Rh4Cu2In2BC (I4/mmm, no. 139), +4.5% shear strain between [110] and [001] by r2SCAN meta-GGA -> density of states within about 0.2 eV of the Fermi level 0.303 states/eV per atom, energy relative to the unstrained cell 2.341 meV/atom, shear stress 1.337 GPa
NaCuCdS2 (P3m1, no. 156), at 4.5 GPa by AM05 -> computed band gap 0.29 eV
Mn4Pd3Ni (I4/mmm) by r2SCAN meta-GGA -> volume 14.4 Å³ per atom
InCuAl2O4 (P-6m2, no. 187) by MACE-MPA-0 (machine-learned potential) -> lowest optical phonon at the zone centre (negative if imaginary) 61.41 cm⁻¹
2H-tungsten(IV) selenide by r²SCAN+rVV10 -> electron effective mass 0.49 electron masses
Hg2SeTe (R3m) by PET-OMat-S (machine-learned potential) -> volume 33.9 Å³ per atom
IrAsO4 (C2/c) by r2SCAN meta-GGA -> density 7.729 g/cm³, mean distance to the nearest neighbour 1.881 Å, lattice constant a 11.71 Å, lattice constant b 4.689 Å, lattice constant c 5.263 Å, β of the conventional cell 100.0 °
ZrCuAl (Imma), -1.5% uniaxial strain along [010] by EAM (force field) -> energy relative to the unstrained cell 1.017 meV/atom, uniaxial stress, positive in tension -1.320 GPa
Hf5Os4Co (P4/mmm, no. 123) by vdW-DF3-opt2 -> density of states within about 0.2 eV of the Fermi level 0.409 states/eV per atom
PdCu2Al3 (P4/mmm), +0.8% biaxial strain in the (001) plane by HSE12 -> density of states within about 0.2 eV of the Fermi level 0.162 states/eV per atom
stannite copper cadmium tin selenide by HSE06 hybrid DFT -> computed smallest direct gap 0.633 eV; vs experimental value: band gap = 0.96 eV (tetragonal)
Li2UO4 (Cmmm) by r²SCAN50 -> computed band gap 7.67 eV